BaPtRa in R3m, rhombohedral by PBEsol with the coupling to phonons -> γ 3.09 mJ/(mol K²)
ThTl3 in Pm-3m by PBEsol with the coupling to phonons -> γ 7.90 mJ/(mol K²)
BaBi₄La₃ in Pm3̄m, cubic by PBEsol with the coupling to phonons -> γ 14.38 mJ/(mol K²)
AlCu₃Li₂ in R3̄m, rhombohedral by PBEsol with the coupling to phonons -> γ 6.59 mJ/(mol K²)